DFT results

formula; symmetry; system; experiment; functional; remark; result
TaC (tantalum monocarbide); I4/mmm; (116) face; TaC (phase not stated): mean surface energy = 1.29 J/m² (1373 K); r2SCAN meta-GGA; perhaps lowered by a distortion; surface energy 0.97 J/m²
orthorhombic perovskite scandium aluminate; -; -; -; HSE06 hybrid DFT; -; calculated least direct gap 6.77 eV